CoRhTe$_6$ (space group R$\bar{3}$) by DFT (r2SCAN) → absorption of a small sphere in water (400 to 700 nm) 11 μm²/μm³, absorption of a small sphere in water (700 to 1350 nm) 3.6 μm²/μm³
Y$_3$SbSe$_2$ (space group Immm) by r²SCAN+rVV10 → absorption of a small sphere in water (400 to 700 nm) 14 μm²/μm³, absorption of a small sphere in water (700 to 1350 nm) 26 μm²/μm³
Ca2Au2Al6Si3 (space group I4mm) by DFT (r2SCAN) → absorption of a small sphere in water (400 to 700 nm) 11 μm²/μm³, absorption of a small sphere in water (700 to 1350 nm) 6.0 μm²/μm³
BiPt$_3$O$_8$ (space group P6$_3$mc) by DFT (r2SCAN) → absorption of a small sphere in water (400 to 700 nm) 5.8 μm²/μm³, absorption of a small sphere in water (700 to 1350 nm) 6.0 μm²/μm³
CaPdZn2 (space group Cmcm) by DFT (r2SCAN) → absorption of a small sphere in water (400 to 700 nm) 25 μm²/μm³, absorption of a small sphere in water (700 to 1350 nm) 3.3 μm²/μm³
Mg2RhPd (space group Fm-3m) by DFT (r2SCAN) → absorption of a small sphere in water (400 to 700 nm) 21 μm²/μm³, absorption of a small sphere in water (700 to 1350 nm) 5.4 μm²/μm³
BaPd3Rh4O12 (space group Im-3) by DFT (r2SCAN) → absorption of a small sphere in water (400 to 700 nm) 12 μm²/μm³, absorption of a small sphere in water (700 to 1350 nm) 7.6 μm²/μm³
LiCo5S8 (space group F-43m) by DFT (r2SCAN) → absorption of a small sphere in water (400 to 700 nm) 14 μm²/μm³, absorption of a small sphere in water (700 to 1350 nm) 6.5 μm²/μm³
Zr10WSb5 (space group I422) by DFT (r2SCAN) → absorption of a small sphere in water (400 to 700 nm) 15 μm²/μm³, absorption of a small sphere in water (700 to 1350 nm) 5.4 μm²/μm³
Ir$_2$Al$_3$ (space group P$\bar{3}$m1) by DFT (r2SCAN) → absorption of a small sphere in water (400 to 700 nm) 26 μm²/μm³, absorption of a small sphere in water (700 to 1350 nm) 6.0 μm²/μm³
YPd4CuAl2 (space group R-3m) by DFT (r2SCAN) → absorption of a small sphere in water (400 to 700 nm) 28 μm²/μm³, absorption of a small sphere in water (700 to 1350 nm) 3.9 μm²/μm³
Ba3Ir3In (space group Cmcm) by DFT (r2SCAN) → absorption of a small sphere in water (400 to 700 nm) 15 μm²/μm³, absorption of a small sphere in water (700 to 1350 nm) 6.0 μm²/μm³